Computed values

| Crystal | Space group | System | Functional | Result |
|---|---|---|---|---|
| Ca15Ge9O32 | P1, no. 1 | compare: mixture | BEEF-vdW | BEEF-vdW formation energy -2.545 eV/atom; σ(ΔE_f) over the BEEF-vdW ensemble 0.244 eV/atom; spread in the energy relative to the mixture of competing phases 6 meV/atom; ensemble probability of stability against decomposition into its competing phases 1 % |
| Cd4ZnS5 | R3m, no. 160 | - | DFT (r2SCAN) | magnetization M 0.00 Bohr magnetons per atom |
| NASICON-type NaTi2(AsO4)3 | - | - | DFT (r2SCAN) | bulk modulus K 101 GPa |
| Cs3VMo2(SO4)6 | C2/m, no. 12 | - | r2SCAN+U | ΔH_f -1.91 eV/atom |
| thallium(III) arsenate | I41/amd, no. 141 | - | r2SCAN+rVV10 | crystal density 7.31 g cm⁻³; cohesion energy 3.90 eV/atom |
| BaBiSbO6 | P312, no. 149 | (0001) face | DFT (r2SCAN) | E_vac − E_VBM 4.89 eV |
| CuAs2O4 | P42/mbc | - | r2SCAN+U | ΔH_f -1.22 eV/atom |
| CaIrO4 | P21, no. 4 | - | DFT (r2SCAN) | bulk modulus K 118 GPa |
| Ac2GaAlO6 | P4/mmm, no. 123 | (101) face | DFT (r2SCAN) | surface energy 1.47 J m⁻² |
| Bi3AsO6 | P-1 | - | hybrid DFT (HSE06) | computed direct gap E_g^dir 3.62 eV |
| Y3Si4 | Cmcm, no. 63 | - | DFT (r2SCAN) | V/N 20.6 Å³/atom |
| strontium diazenide | I4/mmm, no. 139 | (110) face | RPBE | RPBE ΔE_ads(*H) 0.43 eV |
| V2Mo3O12 | P1, no. 1 | - | r2SCAN+U | V/N 17.2 Å³/atom |
| MgCdZn2Te4 | I-42m, no. 121 | - | DFT (r2SCAN) | crystal density 5.11 g cm⁻³; energy above the convex hull of competing phases 15 meV/atom; cohesion energy 2.52 eV/atom |
| KZr4N5 | R-3m, no. 166 | - | DFT (r2SCAN) | ΔH_f -1.70 eV/atom |
| La2InAlO6 | P21/c, no. 14 | (010) face | DFT (r2SCAN) | surface energy 1.26 J m⁻² |